Simulation summary

Task: estimate the MEAM (force field) result for iron (Fe) [I4/mmm, tetragonal] (+0.8% uniaxial strain along [100]) (remark: doubtful).
Answer: energy relative to the unstrained cell 0.236 meV/atom and uniaxial stress, positive in tension 0.748 GPa